First-principles data

Cl4Zr [P2/c, No. 13], at 2 GPa by HSE06@PBE → computed smallest valence-to-conduction band gap at the same k-point 4.928 eV
3C-CSi, +2% biaxial strain in the (001) plane by GW (G0W0 from LDA) → computed smallest valence-to-conduction band gap at the same k-point 5.587 eV [measured: unstrained CSi (cubic, F-43m): smallest direct gap = 6.0 eV (300 K)]